Computed values

We ran r2SCAN with semicore states on a Ga atom (bonded to 4 O at 1.80 to 1.94 Å) in amorphous oxide with a metal composition of In:Ga:Zn = 1:4:1 (sample 7, generated by quenching, no defect introduced) (remark: such values missed their lab check; a learned potential made the glass) and found that its NQCC C_Q for Ga-71 is -26.2 MHz.
When a Ga atom (bonded to 4 O; 3.56 Å from the defect) at interstitial H (charge +1; as a hydroxyl; nearest metals Ga at 2.4 Å, Ga at 2.4 Å, Ga at 2.6 Å, Zn at 2.7 Å and Zn at 3.1 Å) in amorphous Ga-Zn oxide (Ga:Zn = 5:1) is calculated with LAK on r2SCAN geometries (remark: such values missed their lab check; a learned potential made the glass), the NQCC C_Q for Ga-71 is 20.8 MHz.
We ran LAK on r2SCAN geometries on a Ga atom (bonded to 5 O; 3.35 Å from the defect) at an O vacancy (charge +2; the missing O was bonded to 2 In and 1 Ga; nearest metals In at 2.2 Å, In at 2.3 Å, Ga at 2.8 Å, Ga at 3.3 Å and Ga at 3.5 Å) in non-crystalline In-Ga oxide of metal composition In:Ga = 1:2 (remark: such values missed their lab check; a learned potential made the glass; includes a lasting rearrangement of the glass) and found that its NQCC C_Q for Ga-71 is 23.7 MHz.
We ran HSE06 on r2SCAN geometries on a Ga atom (with a share of the trapped electrons; neighbours O at 1.88, 1.90 and 1.91 Å; nearest metal Ga at 2.56 Å; 1.63 Å from the defect) at an O vacancy with one H 2.8 Å away (charge -1; as H on metal; the missing O was bonded to 2 Ga and 2 Zn; the metals nearest to the vacant site are Ga at 1.5 Å, Ga at 1.6 Å, Zn at 2.5 Å, Zn at 2.8 Å and Ga at 3.6 Å) in low-density amorphous InGaZnO4 (5.24 g/cm³) (remark: such values missed their lab check; a learned potential made the glass; metals trap two of the electrons, and in HSE06 such forms are almost never as stable as charge +1) and found that its NQCC C_Q for Ga-71 is 17.9 MHz and its EFG tensor asymmetry is 0.30.
We ran LAK on r2SCAN geometries on a Ga atom (bonded to 4 O; 3.44 Å from the defect) at an O vacancy holding one H (charge -1; as H on metal; the missing O was bonded to 2 In and 2 Ga; nearest metals In at 1.6 Å, In at 2.1 Å, Ga at 2.2 Å, Ga at 2.3 Å and Zn at 3.4 Å) in amorphous oxide with a metal composition of In:Ga:Zn = 2:3:1 (remark: such values missed their lab check; a learned potential made the glass; metals trap two of the electrons, and in HSE06 such forms are almost never as stable as charge +1) and found that its NQCC C_Q for Ga-71 is -19.5 MHz.
When a Ga atom (bonded to 4 O; 3.91 Å from the defect) at interstitial H (charge -1; as H on metal; nearest metals Ga at 1.5 Å, Ga at 2.6 Å, Ga at 2.7 Å, In at 2.8 Å and Ga at 3.1 Å) in non-crystalline In-Ga oxide of metal composition In:Ga = 1:5 is calculated with r2SCAN meta-GGA (remark: such values missed their lab check; a learned potential made the glass; usually not the lowest form at this charge; includes a lasting rearrangement of the glass), the NQCC C_Q for Ga-71 is 31.4 MHz and the EFG tensor asymmetry is 0.62.
When a Ga atom (bonded to 4 O; 3.93 Å from the defect) at an O vacancy (charge 0; the missing O was bonded to 3 Ga; nearest metals Ga at 1.4 Å, Ga at 1.6 Å, Ga at 2.3 Å, Ga at 3.1 Å and Ga at 3.6 Å) in amorphous form of Ga2O3 is calculated with r2SCAN meta-GGA (remark: such values missed their lab check; a learned potential made the glass; the sign means little, as η is near 1), the NQCC C_Q for Ga-71 is -25.2 MHz and the EFG tensor asymmetry is 0.96.
When a Ga atom (bonded to 4 O; 2.96 Å from the defect) at an O vacancy (charge +2; the missing O was bonded to 2 In and 1 Ga; nearest metals In at 1.4 Å, In at 2.5 Å, Zn at 2.9 Å, Ga at 3.0 Å and Zn at 3.3 Å) in amorphous oxide with a metal composition of In:Ga:Zn = 5:1:3 is calculated with HSE06 on r2SCAN geometries (remark: such values missed their lab check; a learned potential made the glass; includes a lasting rearrangement of the glass; the sign means little, as η is near 1), the NQCC C_Q for Ga-71 is 10.4 MHz.
When a Ga atom (with a share of the trapped electrons; neighbours O at 1.93, 1.96 and 2.00 Å; nearest metal In at 2.80 Å; 1.57 Å from the defect) at an O vacancy (charge 0; the missing O was bonded to 3 In and 1 Ga; nearest metals Ga at 1.6 Å, In at 2.1 Å, In at 2.6 Å, In at 2.6 Å and Ga at 3.6 Å) in amorphous In-Ga oxide (In:Ga = 1:1) is calculated with r2SCAN meta-GGA (remark: such values missed their lab check; a learned potential made the glass; the sign means little, as η is near 1), the NQCC C_Q for Ga-71 is -15.4 MHz and the EFG tensor asymmetry is 0.97.
When a Ga atom (bonded to 4 O; 3.16 Å from the defect) at an O vacancy holding one H (charge +1; as H on metal; the missing O was bonded to 1 Ga and 2 Zn; nearest metals Ga at 1.7 Å, Zn at 1.9 Å, Zn at 2.1 Å, Ga at 3.2 Å and Zn at 3.2 Å) in non-crystalline Ga-Zn oxide of metal composition Ga:Zn = 1:5 is calculated with r2SCAN meta-GGA (remark: such values missed their lab check; a learned potential made the glass; the sign means little, as η is near 1), the NQCC C_Q for Ga-71 is -8.7 MHz and the EFG tensor asymmetry is 0.96.
When a Ga atom (bonded to 4 O; 3.79 Å from the defect) at an O vacancy holding one H (charge +1; as H on metal; the missing O was bonded to 3 Ga; nearest metals Ga at 1.6 Å, Ga at 2.7 Å, Ga at 3.2 Å, Ga at 3.4 Å and Zn at 3.4 Å) in non-crystalline Ga-Zn oxide of metal composition Ga:Zn = 2:1 is calculated with LAK on r2SCAN geometries (remark: such values missed their lab check; a learned potential made the glass; the sign means little, as η is near 1), the NQCC C_Q for Ga-71 is 12.9 MHz.
When a Ga atom (bonded to 4 O; 3.93 Å from the defect) at an O vacancy with one H 3.3 Å away (charge -1; as H on metal; the missing O was bonded to 2 Ga and 1 Zn; the metals nearest to the vacant site are In at 1.5 Å, Ga at 1.8 Å, Zn at 2.1 Å, In at 3.2 Å and Ga at 3.3 Å) in amorphous oxide with a metal composition of In:Ga:Zn = 1:2:1 is calculated with LAK on r2SCAN geometries (remark: such values missed their lab check; a learned potential made the glass; metals trap two of the electrons, and in HSE06 such forms are almost never as stable as charge +1; the sign means little, as η is near 1), the NQCC C_Q for Ga-71 is -11.6 MHz.
We ran LAK on r2SCAN geometries on a Ga atom (bonded to 4 O; 3.93 Å from the defect) at an O vacancy holding one H (charge +1; as H on metal; the missing O was bonded to 1 Ga and 3 Zn; nearest metals Zn at 1.6 Å, Ga at 2.3 Å, Zn at 2.5 Å, Ga at 3.0 Å and Zn at 3.2 Å) in amorphous oxide with a metal composition of In:Ga:Zn = 1:3:6 (remark: such values missed their lab check; a learned potential made the glass) and found that its NQCC C_Q for Ga-71 is 18.2 MHz.
We ran r2SCAN meta-GGA on a Ga atom (neighbours O at 1.80, 1.85, 1.87 and 1.93 Å; nearest metal In at 3.11 Å; 2.45 Å from the defect) at interstitial H (charge +1; as a hydroxyl; nearest metals Ga at 2.4 Å, Zn at 2.7 Å, In at 2.7 Å, Ga at 2.8 Å and In at 3.2 Å) in amorphous oxide with a metal composition of In:Ga:Zn = 3:2:1 (remark: such values missed their lab check; a learned potential made the glass) and found that its NQCC C_Q for Ga-71 is -21.6 MHz and its EFG tensor asymmetry is 0.76.
We ran LAK on r2SCAN geometries on a Ga atom (bonded to 5 O at 1.88 to 2.01 Å) in non-crystalline Ga-Zn oxide of metal composition Ga:Zn = 1:2 (sample 3, generated by quenching, no defect introduced) (remark: such values missed their lab check; a learned potential made the glass) and found that its NQCC C_Q for Ga-71 is 5.5 MHz.
When a Ga atom (bonded to 4 O; 2.46 Å from the defect) at interstitial H (charge -1; as a hydroxyl; nearest metals In at 2.4 Å, Ga at 2.5 Å, In at 2.5 Å, In at 2.6 Å and Zn at 2.7 Å) in amorphous oxide with a metal composition of In:Ga:Zn = 4:1:1 is calculated with HSE06 on r2SCAN geometries (remark: such values missed their lab check; a learned potential made the glass; it may ionize in a larger cell; metals trap two of the electrons, and in HSE06 such forms are almost never as stable as charge +1; includes a lasting rearrangement of the glass; the sign means little, as η is near 1), the NQCC C_Q for Ga-71 is -4.6 MHz.